DFT results

Q: What does PBEsol at r²SCAN's lattice give for the Si–Ag complex (Si_Zn–Ag_Zn) in wurtzite zinc oxide (P63mc, #186) (charge +2, C1 symmetry, local vibrational mode: the highest of 4, mainly a stretch of O-Si) (remark: its lab check passed, but had no case like this)?
A: The ν_harm is 865 1/cm.

Task: estimate the PBE0-D3(BJ) on r²SCAN+rVV10 geometries result for one NO molecule in normal-density amorphous SiO2 generated by bond switching (at one cell's bottleneck, centred 2.48 Å from the nearest atom of the undisturbed glass, closest contact O to O 2.63 Å) (remark: not checked against measurements; the glass is a bond-switching model; the search can miss sites where the gas takes an electron or reacts).
Answer: ETS − E_gas for permeation (TS: highest point of the easiest path through the glass, gas: free-gas reference state) 0.13 eV and migration barrier from the lowest-energy site to the highest saddle point on the most favorable path through the glass 0.43 eV

Task: estimate the DFT-r2SCAN result for an In atom (bonded to 5 O; 3.30 Å from the defect) at an O vacancy holding two H (charge +2; as one H on metal and a hydroxyl; the missing O was bonded to 1 In and 2 Zn; nearest metals Zn at 1.7 Å, In at 2.1 Å, Zn at 2.5 Å, In at 3.4 Å and In at 3.5 Å) in amorphous indium-zinc oxide (2:1 In:Zn) (remark: such values missed their lab check, which had only other elements; a learned potential made the glass).
Answer: indium-115 quadrupolar coupling C_Q 181 MHz and ηQ 0.77

Q: What does LAK with a full core hole on r²SCAN geometries give for an O atom (neighbours Ga at 1.94 Å (which has 4 O), Zn at 2.07 Å (4 O), In at 2.08 Å (4 O), Zn at 2.18 Å (4 O)) in amorphous InGaZnO4 of low density (4.75 g/cm³) (defect-free, quenched sample 8, 1 eV broadening, energy scale calibrated to ZnO's measured peak) (remark: such values missed their lab check; a learned potential made the glass)?
A: The O K-edge XANES onset energy at σ = 0.25 Mb is 531.19 eV, the intensity-weighted mean energy of the O K-edge absorption (528–548 eV) is 538.35 eV, the energy position of peak 1 of 3 in the O K-edge X-ray absorption near-edge structure is 534.5 eV, the O K-edge NEXAFS peak energy (2nd peak out of 3) is 538.6 eV and the O K-edge photoabsorption peak location (no. 3 of 3) is 541.9 eV.

Task: estimate the LAK ΔSCF on r²SCAN geometries result for a Ga atom (neighbours O at 1.88, 1.90, 1.98, 1.99 and 2.08 Å; nearest metal Ga at 2.95 Å; 2.54 Å from the defect) at interstitial H (charge +1; as a hydroxyl; nearest metals Ga at 2.5 Å, Ga at 2.5 Å, Ga at 3.3 Å, Zn at 3.4 Å and Ga at 3.5 Å) in amorphous In-Ga-Zn oxide (In:Ga:Zn = 1:3:2) (remark: not checked against measurements; a learned potential made the glass; without the cell's charged background, about 0.2 eV higher per unit of positive charge).
Answer: Ga 2p chemical shift in binding energy, referenced to the average of all Ga sites in the defect-free film 0.81 eV

Q: What does r²SCAN+rVV10 give for a slab of Pca2_1 Hf0.5Zr0.5O2(001) in contact on both sides with the Si face of short-circuited CoSi2(001) electrodes (8 cation planes thick, ordered alloy, fluorite-type CoSi2 strained to fit the film, abrupt single-domain model, polarization counted from cubic fluorite, with 1/2 O added and 1/2 H added for each outermost cation at its top interface) (remark: not checked against measurements; the electrode is strained by up to 5.1%; an electrode reconstructed)?
A: The up-polarity energy with respect to down polarity is 0.39 J/m^2 and the VTE at which both polarities are equally favorable in energy (first-order estimate) is -0.45 V.

Q: What does DFT-r2SCAN give for P42/nmc-phase Hf0.75Zr0.25O2 whose cation sites are 12.5% Gd and whose O sites are 3.12% vacant, the vacancies compensating the dopant (stress-free, one quasi-random Hf21Zr7Gd4O62 cell) (remark: the same calculation in r2SCAN+rVV10 missed its lab check; the tetragonal cell is distorted, and is tetragonal only on average; the cell is held, and may deform if free; linear only in small fields; nearer to cubic than to tetragonal)?
A: The εr^S (static, mean) is 28.3, the smallest principal static relative permittivity, strain-clamped is 25.4, the intermediate principal component of the static permittivity tensor (clamped) is 28.4 and the largest eigenvalue of the static dielectric tensor at fixed strain is 31.3.

Q: What does r²SCAN+rVV10//rev-vdW-DF2 give for SiHI2_ad → SiHI_ad + I_ad on the (010) facet of ScSi terminated by both Sc and Si (axis lengths c < a < b) (remark: the same calculation in rev-vdW-DF2 missed its lab check; the saddle has no imaginary mode on a rigid slab; a reactant or product has no intact minimum; further bonds break past the saddle)?
A: The activation energy (Ea) relative to the adsorbed reactant state is 0.01 eV.

Q: What does DFT-r2SCAN give for platinum (Pt) (Fm-3m, #225) (in tension along [100], other stresses relaxed) (remark: a lower, probably false magnetic state was set aside)?
A: The E_strain at tensile strain ε = 1% is 0.6 meV atom⁻¹, the E_strain at tensile strain ε = 2.5% is 3.8 meV atom⁻¹ and the E_strain at tensile strain ε = 5% is 15.8 meV atom⁻¹.

Task: estimate the r²SCAN ΔSCF on r²SCAN+rVV10 geometries result for a C atom (bonded to 4 C; one of 2 alike) of intact adsorbed 2,2,6,6-tetramethyl-3,5-heptanedione (enol) on Ru(0001)-(2×2) with 0.25 ML of O in hcp sites (coverage 0.57 per nm²) (remark: its lab check passed, but had no case like this).
Answer: C 1s BE (vs. EF, one-point calibration to experiment) 285.54 eV

Q: What does r²SCAN+rVV10 give for the reaction Zr-O + NH3 → Zr-NH2 + H-O of one molecule with one Zr-O bond in non-crystalline Zr2Al2O7 (at one 2.17 Å bond picked for a low transition state, with the attacked Zr bonded to 7 O, and the leaving O to 1 Al and 2 Zr at angles of 99° and 138° to the bond) (remark: not checked against measurements; a learned potential made the glass; the search is unsure in glasses with a metal)?
A: The energy of the unreacted molecule adjacent to the bond vs. the isolated molecule and guest-free glass is -0.25 eV.

Q: What does r²SCAN+rVV10//rev-vdW-DF2 give for the reaction Ru(dmbd)(CO)3* → Ru(CH3C(CH2)C(CH2)CH2)(CO)3* + H* on Al-terminated RuAl(100) precovered with 1.2 dmbd per nm² (1.61 nm² cell, dmbd: 2,3-dimethylbutadiene) (remark: the same calculation in rev-vdW-DF2 missed its lab check on clean surfaces' barriers; the barrier may be far too high, as the path may not begin at the reactant's lowest pose; any barrier to entering the layer is left out)?
A: The ETS relative to the gas-phase reactant is 0.38 eV.

Task: estimate the DFT-r2SCAN result for vanadium diffusion via vacancies in AlSc (Pm-3m, #221) (on Sc's site, paired with a vacancy of Sc) (remark: this method missed its lab check; the whole cell distorts, so it may depend on the cell's size; an upper bound).
Answer: activation energy for diffusion with a frozen-in vacancy concentration 1.38 eV

Task: estimate the optB88-vdW on rev-vdW-DF2 geometries result for an ordered monolayer of the amine C18H39N (R-NH2 → RNH2*, R = octadecyl) on bare (10-10) surface of GaN (remark: not checked against measurements; a small difference, which magnifies errors; at one density or more, protons moved, so the layer isn't quite the equation's product).
Answer: incremental reaction energy per added molecule (2.43 → 3.04 nm⁻², negative if exothermic) -4.5 eV and incremental reaction energy per added molecule (3.04 → 4.06 nm⁻², negative if exothermic) -3.6 eV

Q: What does RPBE give for diffusion of the pair of substitutional Al and a vacancy on Ti sites along the (011) twin boundary in C54 TiSi2 (with a the shortest axis and c the longest) (remark: not checked against measurements; a path might leave an antisite behind)?
A: The migration energy along [100] is 3.73 eV, the excess migration barrier over bulk for the easiest direction is -1.01 eV and the migration barrier in the easiest direction minus the bulk's, plus the segregation energy is -1.90 eV.

Task: estimate the RPBE on r²SCAN geometries result for a Ta atom occupying a Mo lattice site in molybdenum phosphide (MoP) (P-6m2, #187) (remark: not checked against measurements).
Answer: heat of solution of tantalum (references: bulk Ta and bulk Mo) -0.31 eV

Q: What does transition-state theory on r²SCAN+rVV10 give for a single Al adatom at a B-type step on Al(111) with Cu in every other edge site (remark: this method missed its lab check on barriers; the added element's arrangement is assumed; only a scale, as the barrier is under 3 kT)?
A: The k_terrace per path for hopping (T = 400 °C) is 2.1e+11 s⁻¹.

Q: What does r²SCAN + a Boltzmann size-effect model give for CoYGe2 (Cmcm, #63) ((100) top surface, current in that plane and perpendicular to [001], single crystal with fully diffuse surfaces) (remark: not checked against measurements; its bulk resistivity comes from a calculation that missed its lab check)?
A: The thin-film resistivity at 295 K and 5 nm thickness is 109 micro-ohm cm, the thin-film resistivity at 295 K and 10 nm thickness is 84.0 micro-ohm cm and the thin-film resistivity at 295 K and 20 nm thickness is 70.3 micro-ohm cm.

Task: estimate the PW6B95-D3(BJ)//ωB97X-D3(BJ) result for the gas-phase protolysis SiH(CH3)2(N(CH3)2) + H2 → SiH2(CH3)(N(CH3)2) + CH4.
Answer: ΔH_rxn at 298 K -13.2 kJ/mol

Task: estimate the rev-vdW-DF2 result for CO* elimination from Rh(acac)(CO)2* to Rh(acac)(CO)* on Rh(111) precovered by 11.4 Al per nm² (1.57 nm² cell, acac: acetylacetonate) (remark: this method missed its lab check on clean surfaces' barriers; the layer has a lower arrangement that the search missed; the surface itself rearranges; the search may have missed a lower arrangement of the layer).
Answer: ETS relative to the gas-phase reactant -3.43 eV

Task: estimate the DFT-r2SCAN result for interstitial Rh in amorphous ZnSnO3 (charge +3, mean over cells' lowest sites) (remark: a learned potential made the glass).
Answer: electrons lost by Rh according to Bader charge analysis 1.40 e and total spin moment of the cell 0.0 μB

Task: estimate the DFT-r2SCAN result for interstitial Ir in amorphous CaMgSi2O6 (mean over cells' lowest sites) (remark: not checked against measurements; a learned potential made the glass).
Answer: (3+/2+) defect level above the top of the valence band 1.67 eV, (2+/+) defect level above the top of the valence band 1.89 eV, (+/0) defect level above the top of the valence band 2.37 eV and (0/-) defect level above the top of the valence band 2.81 eV

Q: What does DFT-HSE06 give for an O interstitial defect in alpha-arsenic triselenide (remark: a lower state may be missing; the guest may have taken a host atom's site; this method missed its lab check)?
A: The (2+/0) defect level above the top of the valence band is 0.36 eV and the (2+/0) defect level below the bottom of the conduction band is 1.68 eV.

Task: estimate the DFT-r2SCAN result for an Ag atom occupying a Mo lattice site in molybdenum monocarbide (MoC) (P-6m2, #187) (remark: not checked against measurements).
Answer: heat of solution of silver (references: bulk Ag and bulk Mo) 5.25 eV

Q: What does r²SCAN with semicore states give for a Ga atom (bonded to 4 O at 1.82 to 1.88 Å) (the 3rd highest in coupling of 3 such) in a-InGaZnO (In:Ga:Zn = 1:4:1) (defect-free, quenched sample 3) (remark: such values missed their lab check; a learned potential made the glass)?
A: The ⁷¹Ga quadrupolar coupling constant C_Q is 12.7 MHz.

Task: estimate the HSE06 on r²SCAN+rVV10 geometries result for 180° domain wall on (100) in ferroelectric orthorhombic Pca2_1 HfO2 with W substituted for Hf at the wall (with the tetragonal pattern kept and the polar layers in register, charge +2, defect at (0, 0, 0) of the non-polar parent's cell, one defect per 51 Å² of wall, wall moving with oxygen staying in its cation tetrahedron) (remark: not checked against measurements; depends on the cell's width).
Answer: ΔE‡ for motion of the undefected domain wall, same area of wall 0.337 eV

Q: What does LAK on r²SCAN geometries give for an O atom (bonded to 4 Zn; 2.66 Å from the defect) at interstitial H (charge -1; as a hydroxyl; nearest metals Zn at 2.4 Å, Zn at 2.4 Å, Zn at 2.5 Å, Zn at 2.6 Å and Zn at 2.6 Å) in amorphous indium-zinc oxide (1:5 In:Zn) (remark: such values missed their lab check; a learned potential made the glass; it may ionize in a larger cell; metals trap two of the electrons, and in HSE06 such forms are almost never as stable as charge +1; includes a lasting rearrangement of the glass)?
A: The ¹⁷O quadrupole coupling C_Q (eQV_zz/h) is -1.59 MHz.

Q: What does DFT-HSE06 give for Be at a substitutional site in diamond cubic silicon (Fd-3m, #227) (charge -1, spin 1/2, about Cs symmetry, nucleus: Si with 4 Si at 2.36 to 2.37 Å, 3.91 Å from the atom with the most spin, mean of 2 alike) (remark: probably depends on the cell's size; the isotropic part lacks core polarization)?
A: The eigenvalue of A(²⁹Si) closest to zero is -3.11 MHz, the intermediate-magnitude principal value of the ²⁹Si hyperfine tensor is -3.37 MHz and the largest-magnitude principal component of A(²⁹Si) is -16.3 MHz.

Q: What does DFT-HSE06 give for a Ca atom occupying an Al lattice site in cubic aluminum antimonide (remark: not checked against measurements)?
A: The upper limit of the stable charge-state range is 0.00 e and the lowest stable defect charge state is -1 e.

Q: What does DFT-HSE06 give for an N vacancy near the interface of pseudomorphic Al0.25Ga0.75N on GaN(0001) (1.0 Å into the Al0.25Ga0.75N from interface 1, the Ga face, (0001), of GaN against Al0.25Ga0.75N, total charge +1, reaction: the N vacancy + H2 → 2 H on its cations) (remark: one path at one site in one model; not checked against measurements)?
A: The forward barrier height is 0.18 eV, the backward barrier is 1.94 eV and the energy change of the reaction (products minus reactants) is -1.77 eV.

Task: estimate the DFT-r2SCAN result for Nd-doped polar orthorhombic ZrO2 (Pca2₁) with Nd on 6.25% of cation sites and charge-compensating vacancies on 1.56% of O sites ((001) film at 0% biaxial strain, one quasi-random Zr30Nd2O63 cell, uniform polarization reversal with oxygen crossing the cation planes, through Pbcm) (remark: not checked against measurements).
Answer: ferroelectric switching barrier 139.2 meV per formula unit, energy difference between the reversed and initial states at fixed dopant positions 4.4 meV per formula unit and c-axis spontaneous polarization, half the polarization change on switching 67.5 μC cm⁻²

Q: What does r²SCAN+rVV10 give for the W(110)/wz-AlN(0001)/W(110) heterostructure under short-circuit conditions (8 cation planes thick, bcc W strained to fit the film, abrupt single-domain model, polarized from bottom to top, with one N vacancy in the layer of cation plane 4 from the bottom, one per 42 Å², neutral cell, planes counted from the interface that the polarization points away from) (remark: not checked against measurements)?
A: The average atoms-in-molecules (AIM) charge per cation in cation layer 7 is 2.39 e and the average atoms-in-molecules (AIM) charge per cation in cation layer 8 is 2.17 e.